Calculations on a neutral zirconium antisite on the antimony site (ZrSb) (5-fold site) in ZrInSb2 (#38) (cell size N_atoms = 24) with hybrid DFT (HSE06) yield a density of states within about 0.4 eV of the Fermi level of 0.358 states/eV per atom. With DFT (PBEsol), we obtain for Pd6Ga8Al (R-3) a density of states within about 0.4 eV of the Fermi level of 0.263 states/eV per atom, a shear modulus (Hill average) of 42.21 GPa, a Young's modulus (Hill average) of 113.7 GPa, an elastic constant C11 of 175.2 GPa, an elastic constant C12 of 87.41 GPa and an elastic constant C13 of 91.76 GPa. Calculations on SrAgCuGe2 (#119) with AM05 yield a density of states within about 0.4 eV of the Fermi level of 0.336 states/eV per atom. With hybrid DFT (HSE06), we obtain for vanadium substituting for niobium in Ti2NbZn (#123) (1 of 8 replaced) a density of states within about 0.4 eV of the Fermi level of 0.712 states/eV per atom.